| Crystal | System | Theory | Remark | Vacuum level shift relative to the unmodified surface, referenced to the electrostatic potential deep in the slab [eV] |
|---|---|---|---|---|
| restructured bare (0001) surface of β-Si3N4 following adsorption of 9.3 chlorine atoms per square nanometer | 1.50 nm^2 surface supercell | rev-vdW-DF2//r2SCAN+rVV10 | a rebuilt layer, which a real surface needn't reach | 0.40 |
| initially bare 4H-SiC(11-20), after adsorbing 0.9 O per nm² | 1.07 nm² cell | HSE06//r2SCAN+rVV10 | a rebuilt layer, which a real surface needn't reach; r2SCAN+rVV10 missed its lab check on level shifts; this coverage is unstable against its neighbours, or a lower structure was missed | -0.07 |
| HCl/GaAs(110) (8.9 molecules nm⁻² adsorbed on the clean surface) | 1.35 nm^2 surface supercell | r2SCAN+rVV10 | a rebuilt layer, which a real surface needn't reach; this method missed its lab check on level shifts | 0.31 |
| initially bare α-Al2O3(1-102) with 0.8 × 10¹⁴ O atoms/cm² each replaced by 2 Br | 1.22 nm^2 surface supercell | r2SCAN+rVV10 | - | 0.90 |